DFT results

PBEsol gives a single Mn adatom at a close-packed step of V(110) (remark: the same calculation in r2SCAN+rVV10 missed its lab check on barriers; functionals disagree on its spin) a hopping barrier on the upper terrace of 0.168 eV, a hopping barrier along the step's foot of 0.259 eV, a barrier for descending the step by exchange, from its upper edge of 0.183 eV and a Ehrlich-Schwoebel barrier by exchange (descent saddle less terrace saddle) of -0.043 eV.

RPBE gives an isolated Sb adatom at the B-type step (triangular microfacet) on Ti(0001) (remark: the same calculation in r2SCAN+rVV10 missed its lab check on barriers) a hopping barrier on the upper terrace of 0.050 eV, a hopping barrier along the step's foot of 0.264 eV, a barrier for descending the step by a hop, from its upper edge of 0.884 eV, a Ehrlich-Schwoebel barrier by a hop (descent saddle less terrace saddle) of 0.780 eV, a barrier for descending the step by exchange, from its upper edge of 0.059 eV and a Ehrlich-Schwoebel barrier by exchange (descent saddle less terrace saddle) of -0.045 eV.

RPBE gives an isolated Zr adatom at the B-type step (triangular microfacet) on Cu(111) (remark: the same calculation in r2SCAN+rVV10 missed its lab check on barriers; the adatom is metastable, as it's lower once it enters or rearranges the surface) a hopping barrier on the upper terrace of 0.029 eV, a hopping barrier along the step's foot of 0.178 eV, a barrier for descending the step by a hop, from its upper edge of 0.979 eV, a Ehrlich-Schwoebel barrier by a hop (descent saddle less terrace saddle) of 0.951 eV, a barrier for descending the step by exchange, from its upper edge of 0.025 eV and a Ehrlich-Schwoebel barrier by exchange (descent saddle less terrace saddle) of -0.004 eV.

r²SCAN+rVV10 gives an isolated Pt adatom at the B-type step (triangular microfacet) on Ag(111) (remark: this method missed its lab check on barriers; the adatom is metastable, as it's lower once it enters or rearranges the surface) a hopping barrier on the upper terrace of 0.050 eV, a hopping barrier along the step's foot of 0.541 eV, a barrier for descending the step by a hop, from its upper edge of 0.871 eV, a Ehrlich-Schwoebel barrier by a hop (descent saddle less terrace saddle) of 0.792 eV, a barrier for descending the step by exchange, from its upper edge of 0.000 eV and a Ehrlich-Schwoebel barrier by exchange (descent saddle less terrace saddle) of -0.079 eV.

PBEsol gives a single Al adatom at an A step (with a square microfacet), with Cu in every second site of its edge, of Al(111) (remark: the same calculation in r2SCAN+rVV10 missed its lab check on barriers; the added element's arrangement is assumed) a hopping barrier on the upper terrace of 0.085 eV, a hopping barrier along the step's foot of 0.459 eV, a barrier for descending the step by a hop, from its upper edge of 0.000 eV, a Ehrlich-Schwoebel barrier by a hop (descent saddle less terrace saddle) of 0.009 eV, a barrier for descending the step by exchange, from its upper edge of 0.000 eV and a Ehrlich-Schwoebel barrier by exchange (descent saddle less terrace saddle) of 0.009 eV.

RPBE predicts that an isolated Ni adatom at the B-type step (triangular microfacet) on Ru(0001) (remark: the same calculation in r2SCAN+rVV10 missed its lab check on barriers) has a hopping barrier on the upper terrace of 0.263 eV, a hopping barrier along the step's foot of 0.456 eV, a barrier for descending the step by a hop, from its upper edge of 0.464 eV, a Ehrlich-Schwoebel barrier by a hop (descent saddle less terrace saddle) of 0.300 eV, a barrier for descending the step by exchange, from its upper edge of 0.934 eV and a Ehrlich-Schwoebel barrier by exchange (descent saddle less terrace saddle) of 0.770 eV.

r²SCAN+rVV10 gives an isolated Mn adatom at the B-type step (triangular microfacet) on Au(111) (remark: this method missed its lab check on barriers; the adatom is metastable, as it's lower once it enters or rearranges the surface) a hopping barrier on the upper terrace of 0.069 eV, a hopping barrier along the step's foot of 0.259 eV, a barrier for descending the step by a hop, from its upper edge of 0.343 eV, a Ehrlich-Schwoebel barrier by a hop (descent saddle less terrace saddle) of 0.263 eV, a barrier for descending the step by exchange, from its upper edge of 0.027 eV and a Ehrlich-Schwoebel barrier by exchange (descent saddle less terrace saddle) of -0.052 eV.

r²SCAN+rVV10 predicts that a single Pt adatom at an A step (with a square microfacet) of Pd(111) (remark: this method missed its lab check on barriers; the adatom is metastable, as it's lower once it enters or rearranges the surface; the slab's magnetism may be an artefact) has a hopping barrier on the upper terrace of 0.154 eV, a hopping barrier along the step's foot of 0.595 eV, a barrier for descending the step by a hop, from its upper edge of 0.733 eV, a Ehrlich-Schwoebel barrier by a hop (descent saddle less terrace saddle) of 0.594 eV, a barrier for descending the step by exchange, from its upper edge of 0.168 eV and a Ehrlich-Schwoebel barrier by exchange (descent saddle less terrace saddle) of 0.030 eV.

RPBE gives an isolated Rh adatom at the B-type step (triangular microfacet) on Zn(0001) (remark: the same calculation in r2SCAN+rVV10 missed its lab check on barriers; probably depends on the cell's size) a hopping barrier on the upper terrace of 1.057 eV.

r²SCAN+rVV10 gives an isolated Mg adatom at the B-type step (triangular microfacet) on Pt(111) (remark: this method missed its lab check on barriers; the slab's magnetism may be an artefact) a hopping barrier on the upper terrace of 0.147 eV, a hopping barrier along the step's foot of 0.231 eV, a barrier for descending the step by a hop, from its upper edge of 0.512 eV, a Ehrlich-Schwoebel barrier by a hop (descent saddle less terrace saddle) of 0.455 eV, a barrier for descending the step by exchange, from its upper edge of 0.755 eV and a Ehrlich-Schwoebel barrier by exchange (descent saddle less terrace saddle) of 0.697 eV.

r²SCAN+rVV10 predicts that a single In adatom at an A step (with a square microfacet) of Hf(0001) (remark: this method missed its lab check on barriers; the slab's magnetism may be an artefact) has a hopping barrier on the upper terrace of 0.205 eV, a hopping barrier along the step's foot of 0.411 eV, a barrier for descending the step by a hop, from its upper edge of 0.807 eV, a Ehrlich-Schwoebel barrier by a hop (descent saddle less terrace saddle) of 0.687 eV, a barrier for descending the step by exchange, from its upper edge of 0.580 eV and a Ehrlich-Schwoebel barrier by exchange (descent saddle less terrace saddle) of 0.461 eV.

RPBE gives a single In adatom at an A step (with a square microfacet) of Ni(111) (remark: the same calculation in r2SCAN+rVV10 missed its lab check on barriers) a hopping barrier on the upper terrace of 0.031 eV, a hopping barrier along the step's foot of 0.152 eV, a barrier for descending the step by a hop, from its upper edge of 0.204 eV, a Ehrlich-Schwoebel barrier by a hop (descent saddle less terrace saddle) of 0.218 eV, a barrier for descending the step by exchange, from its upper edge of 0.684 eV and a Ehrlich-Schwoebel barrier by exchange (descent saddle less terrace saddle) of 0.697 eV.